| Formula | Case | Method | Remark | Core-level Al 2p3/2 binding energy (from the vacuum level of the adsorbate-free surface, calibrated to one measured line) [eV] |
|---|---|---|---|---|
| clean α-Al2O3(0001) slab | surface Al atom (bonded to 3 O, and to C of the adsorbate; 0.6 Å above the adsorbate-free surface's top heavy atom) beside reacted AlHMe2 (split into CH3Al (on O), H (on Al) and CH3 (on Al)), adsorbate coverage of 0.73 per nm² | r2SCAN ΔSCF on r2SCAN+rVV10 geometries | its lab check passed, but had no case like this; its calibration, in a metal, may not carry over; other products may be lower | 77.56 |